formula; system; functional; remark; minimum C-Ru distance [Å]; Bader charge qB of the C impurity [e]; volume of the Voronoi polyhedron around the C solute [Å³]
C interstitial at the asymmetric 64° (8 -9 1 12)/(3 2 -5 -18) grain boundary in hcp Ru; site ranked 78 of 106 from the most stable by a learned potential, 0.8 solute atoms per nm²; r²SCAN; it moved off that site as it relaxed; 1.95; -0.79; 10.2